First-principles data

| Crystal | Space group | Functional | Remark | Formation energy from the elements [eV/atom] |
|---|---|---|---|---|
| cubic LiBeZrAu intermetallic | F-43m, No. 216 | revTPSS | - | -0.2 |
| monoclinic PoSe2 | C2/m, No. 12 | rVV10 | - | -0.1 |
| monoclinic calcium hafnium zirconium antimonide (Ca3HfZr2Sb6) | Cm, No. 8 | LDA | doubtful: it includes the strain energy of another functional's geometry | -0.8 |
| NiAu5 | Cmmm | HSE | - | 0.1 |
| Ti5Co | Cmmm | LDA | doubtful: it includes the strain energy of another functional's geometry | -0.1 |
| monoclinic Rb4SiCN4 | C2/m, No. 12 | GGA-PBEsol | - | -0.3 |
| rhombohedral Si2Al3 | R-3m, No. 166 | r²SCAN-L | doubtful: it includes the strain energy of another functional's geometry | 0.3 |
| monoclinic CdHg3SSeTe2 | Cm, No. 8 | r²SCAN | - | -0.3 |
| tetragonal ordered AlAs0.5Sb0.5 | P4/nmm, No. 129 | r²SCAN | - | 0.1 |
| tetragonal WRu2Co intermetallic | P4/mmm, No. 123 | r²SCAN | - | 0.0 |
| CaSrNF | R3m | LDA | - | -2.1 |
| hexagonal YHfPt4Ga2 intermetallic | P-6m2, No. 187 | BEEF-vdW | - | -1.0 |